Formula, Space group, Functional, Result
Na2HgS2, Pbca, DFT-r2SCAN, Bader volume averaged over Na sites 10.0 Å^3; Bader volume averaged over Hg sites 30.1 Å^3; Bader volume averaged over S sites 36.8 Å^3
Ba₃Mg₄, I4/mmm, DFT-r2SCAN, Bader volume averaged over Ba sites 42.9 Å^3; Bader volume averaged over Mg sites 36.6 Å^3
Mg9Si5, P63/m, DFT-HSE06, Nv at 300 K 7.5e+18 cm^-3
Zr2NiAl5, Pbam, DFT-r2SCAN, plasma frequency 3.58 eV; Fermi velocity vF (rms) 5.00 ×10⁵ m/s; λ × ρ0 20.3 ×10⁻¹⁶ Ω m²; plasma frequency along the direction where it is lowest 3.31 eV; maximum plasma frequency 3.98 eV; ρλ along the most favorable axis 16.2 ×10⁻¹⁶ Ω m²